First-principles data

Bi4Ge3O12 [I-43d]
functional: a photodiode's simulation (drift-diffusion, with HSE06's gap and AMSET on r2SCAN's bands)
bandwidth (BW) as a photodiode: 0.98 GHz
bandwidth-efficiency product: 0.98 GHz
saturation current density J_sat: 123.5 A/cm²
quantum efficiency η at λ = 248 nm: 100 %

rhombohedral Ba₂CuO₂Cl [R3̄m, #166]
functional: a photodiode's simulation (drift-diffusion, with HSE06's gap and AMSET on r2SCAN's bands)
bandwidth (BW) as a photodiode: 0.34 GHz
bandwidth-efficiency product: 0.34 GHz
saturation current density J_sat: 22.6 A/cm²
quantum efficiency η at λ = 248 nm: 100 %

La3BiS6 [R-3]
functional: a photodiode's simulation (drift-diffusion, with HSE06's gap and AMSET on r2SCAN's bands)
bandwidth (BW) as a photodiode: 4.33 GHz
bandwidth-efficiency product: 4.33 GHz
saturation current density J_sat: 1040.8 A/cm²

monoclinic Tl₂CeCu₂Se₄ [C2/m, #12], wavelength: 850, thickness: 1500, diameter: 30, bias: 3, gap: HSE06, bands: hse06
functional: a photodiode's simulation (drift-diffusion, with HSE06's gap and carriers and r2SCAN's spectrum)
bandwidth (BW) as a photodiode: 0.1752 GHz
quantum efficiency η at λ = 850 nm: 96 %
bandwidth-efficiency product: 0.17 GHz
saturation current density J_sat: 43.1 A/cm²

orthorhombic TlBi₃O₄Br₂ [Amm2, #38]
functional: a photodiode's simulation (drift-diffusion, with HSE06's gap and AMSET on r2SCAN's bands)
bandwidth (BW) as a photodiode: 2.19 GHz
bandwidth-efficiency product: 1.51 GHz
saturation current density J_sat: 2006.7 A/cm²

cubic BaSnO₃ [Pm3̄m, #221]
functional: a photodiode's simulation (drift-diffusion, with HSE06's gap and AMSET on r2SCAN's bands)
bandwidth (BW) as a photodiode: 15.63 GHz
bandwidth-efficiency product: 15.63 GHz
saturation current density J_sat: 2686.2 A/cm²
quantum efficiency η at λ = 266 nm: 100 %

SrGe4O9 [P321]
functional: a photodiode's simulation (drift-diffusion, with HSE06's gap and AMSET on r2SCAN's bands)
bandwidth (BW) as a photodiode: 2.24 GHz
bandwidth-efficiency product: 2.24 GHz
saturation current density J_sat: 221.4 A/cm²
quantum efficiency η at λ = 193 nm: 100 %

tetragonal Ag₂ZnSnTe₄ [I4̄, #82], wavelength: 840, thickness: 500, diameter: 5, bias: 0, gap: HSE06, bands: semilocal, electron mobility: 2000, hole mobility: 100
functional: a photodiode's simulation (drift-diffusion from r2SCAN+rVV10 and HSE06, with an input set by hand)
remark: with an input set by hand
bandwidth (BW) as a photodiode: 53.33 GHz
quantum efficiency η at λ = 840 nm: 97 %
bandwidth-efficiency product: 51.94 GHz
saturation current density J_sat: 4567.5 A/cm²

PbSe3 [P21/m]
functional: a photodiode's simulation (drift-diffusion, with HSE06's gap and AMSET on r2SCAN's bands)
bandwidth (BW) as a photodiode: 5.01 GHz
bandwidth-efficiency product: 5.01 GHz
saturation current density J_sat: 645.7 A/cm²
quantum efficiency η at λ = 780 nm: 100 %

monoclinic SiSe [P2₁/c, #14], wavelength: 800, thickness: 600, diameter: 5, bias: 1.2, gap: HSE06, bands: hse06
functional: a photodiode's simulation (drift-diffusion, with HSE06's gap and carriers and r2SCAN+rVV10's spectrum)
bandwidth (BW) as a photodiode: 9.86 GHz
quantum efficiency η at λ = 800 nm: 53 %
bandwidth-efficiency product: 5.20 GHz
saturation current density J_sat: 2909.9 A/cm²

Cs2Te [Pnma]
functional: a photodiode's simulation (drift-diffusion, with HSE06's gap and AMSET on r2SCAN's bands)
bandwidth (BW) as a photodiode: 1.46 GHz
bandwidth-efficiency product: 1.46 GHz
saturation current density J_sat: 89.4 A/cm²
quantum efficiency η at λ = 355 nm: 100 %

monoclinic Cu₂ZrSe₃ [C2/m, #12]
functional: a photodiode's simulation (drift-diffusion, with HSE06's gap and carriers and r2SCAN+rVV10's spectrum)
bandwidth (BW) as a photodiode: 15.12 GHz
bandwidth-efficiency product: 1.29 GHz
saturation current density J_sat: 6355.9 A/cm²

monoclinic Er₃ScS₆ [P2₁/m, #11]
functional: a photodiode's simulation (drift-diffusion, with HSE06's gap and AMSET on r2SCAN's bands)
bandwidth (BW) as a photodiode: 11.92 GHz
bandwidth-efficiency product: 11.30 GHz
saturation current density J_sat: 2917.9 A/cm²

BeTe [F-43m]
functional: a photodiode's simulation (drift-diffusion, with HSE06's gap and carriers and r2SCAN+rVV10's spectrum)
remark: for evenly absorbed light, since the calculation absorbs none
bandwidth (BW) as a photodiode: 88.35 GHz
saturation current density J_sat: 35959.9 A/cm²

Tb2S3 [Pnma], wavelength: 950, thickness: 2000, diameter: 20, bias: 3, gap: HSE06, bands: semilocal
functional: a photodiode's simulation (drift-diffusion, with HSE06's gap and AMSET on r2SCAN's bands)
bandwidth (BW) as a photodiode: 1.69 GHz
quantum efficiency η at λ = 950 nm: 2 %
bandwidth-efficiency product: 0.03 GHz
saturation current density J_sat: 398.6 A/cm²

orthorhombic Ba₂ZnSe₃ [Pnma, #62]
functional: a photodiode's simulation (drift-diffusion, with HSE06's gap and AMSET on r2SCAN's bands)
bandwidth (BW) as a photodiode: 7.51 GHz
bandwidth-efficiency product: 2.57 GHz
saturation current density J_sat: 3000.4 A/cm²
quantum efficiency η at λ = 470 nm: 34 %

K2WSe4 [Pnma]
functional: a photodiode's simulation (drift-diffusion, with HSE06's gap and carriers and r2SCAN+rVV10's spectrum)
remark: for evenly absorbed light, since the calculation absorbs none
bandwidth (BW) as a photodiode: 2.52 GHz
saturation current density J_sat: 932.5 A/cm²

monoclinic Ba₂Cu₂O₃ [C2/m, #12]
functional: a photodiode's simulation (drift-diffusion, with HSE06's gap and AMSET on r2SCAN's bands)
bandwidth (BW) as a photodiode: 0.69 GHz
bandwidth-efficiency product: 0.69 GHz
saturation current density J_sat: 51.0 A/cm²
quantum efficiency η at λ = 248 nm: 100 %

RaNiS2 [Cmcm]
functional: a photodiode's simulation (drift-diffusion, with HSE06's gap and AMSET on r2SCAN+U's bands)
bandwidth (BW) as a photodiode: 5.96 GHz
bandwidth-efficiency product: 5.93 GHz
saturation current density J_sat: 1388.2 A/cm²

monoclinic ZrSi₂O₆ [C2/c, #15], wavelength: 248, thickness: 2000, diameter: 50, bias: 3, gap: HSE06, bands: semilocal, hole mobility: 70
functional: a photodiode's simulation (drift-diffusion from r2SCAN and HSE06, with an input set by hand)
remark: with an input set by hand; for evenly absorbed light, since the calculation absorbs none
bandwidth (BW) as a photodiode: 0.32 GHz
saturation current density J_sat: 63.0 A/cm²

rock salt BaPo
functional: a photodiode's simulation (drift-diffusion, with HSE06's gap and AMSET on r2SCAN's bands)
bandwidth (BW) as a photodiode: 1.38 GHz
bandwidth-efficiency product: 1.38 GHz
saturation current density J_sat: 63.8 A/cm²
quantum efficiency η at λ = 193 nm: 100 %

rhombohedral RbDyO₂ [R3̄m, #166]
functional: a photodiode's simulation (drift-diffusion, with HSE06's gap and AMSET on r2SCAN's bands)
bandwidth (BW) as a photodiode: 6.40 GHz
bandwidth-efficiency product: 6.40 GHz
saturation current density J_sat: 1092.3 A/cm²
quantum efficiency η at λ = 213 nm: 100 %

rhombohedral PbBi₂Se₄ [R3̄m, #166], wavelength: 1000, thickness: 2500, diameter: 13, bias: 5, gap: HSE06, bands: semilocal
functional: a photodiode's simulation (drift-diffusion, with HSE06's gap and AMSET on r2SCAN's bands)
bandwidth (BW) as a photodiode: 10.83 GHz
quantum efficiency η at λ = 1000 nm: 100 %
bandwidth-efficiency product: 10.83 GHz
saturation current density J_sat: 3570.5 A/cm²

trigonal Sr₂Bi₂S₅ [P3̄m1, #164]
functional: a photodiode's simulation (drift-diffusion, with HSE06's gap and AMSET on r2SCAN's bands)
bandwidth (BW) as a photodiode: 0.71 GHz
bandwidth-efficiency product: 0.71 GHz
saturation current density J_sat: 110.8 A/cm²
quantum efficiency η at λ = 355 nm: 100 %

orthorhombic La₃AsS₆ [Cmc2₁, #36]
functional: a photodiode's simulation (drift-diffusion, with HSE06's gap and AMSET on r2SCAN's bands)
bandwidth (BW) as a photodiode: 0.41 GHz
bandwidth-efficiency product: 0.41 GHz
saturation current density J_sat: 28.7 A/cm²
quantum efficiency η at λ = 355 nm: 100 %

orthorhombic ZrSnTe₄ [Cmc2₁, #36]
functional: a photodiode's simulation (drift-diffusion, with HSE06's gap and carriers and r2SCAN+rVV10's spectrum)
bandwidth (BW) as a photodiode: 21.22 GHz
bandwidth-efficiency product: 20.7492 GHz
saturation current density J_sat: 4059.9 A/cm²
quantum efficiency η at λ = 940 nm: 98 %

Ba2GeTe2Se2 [P21/m]
functional: a photodiode's simulation (drift-diffusion, with HSE06's gap and AMSET on r2SCAN's bands)
bandwidth (BW) as a photodiode: 0.86 GHz
bandwidth-efficiency product: 0.86 GHz
saturation current density J_sat: 44.6 A/cm²
quantum efficiency η at λ = 355 nm: 100 %

orthorhombic Li₂SiO₃ [Cmc2₁, #36]
functional: a photodiode's simulation (drift-diffusion, with HSE06's gap and AMSET on r2SCAN's bands)
remark: for evenly absorbed light, since the calculation absorbs none
bandwidth (BW) as a photodiode: 0.90 GHz
saturation current density J_sat: 158.6 A/cm²

MgHfO3 [R-3], wavelength: 213, thickness: 1200, diameter: 40, bias: 3, gap: HSE06, bands: semilocal
functional: a photodiode's simulation (drift-diffusion, with HSE06's gap and AMSET on r2SCAN's bands)
remark: for evenly absorbed light, since the calculation absorbs none
bandwidth (BW) as a photodiode: 2.21 GHz
saturation current density J_sat: 1283.1 A/cm²

Ag2AlBS4 [I-4]
functional: a photodiode's simulation (drift-diffusion, with HSE06's gap and AMSET on r2SCAN's bands)
bandwidth (BW) as a photodiode: 2.59 GHz
bandwidth-efficiency product: 1.96 GHz
saturation current density J_sat: 458.3 A/cm²
quantum efficiency η at λ = 355 nm: 75 %

trigonal K₄Hf₅O₁₂ [P3̄m1, #164]
functional: a photodiode's simulation (drift-diffusion, with HSE06's gap and AMSET on r2SCAN's bands)
bandwidth (BW) as a photodiode: 0.78 GHz
bandwidth-efficiency product: 0.01 GHz
saturation current density J_sat: 295.5 A/cm²
quantum efficiency η at λ = 248 nm: 2 %

monoclinic CsInS₂ [C2/c, #15]
functional: a photodiode's simulation (drift-diffusion, with HSE06's gap and AMSET on r2SCAN's bands)
remark: for evenly absorbed light, since the calculation absorbs none
bandwidth (BW) as a photodiode: 0.74 GHz
saturation current density J_sat: 244.4 A/cm²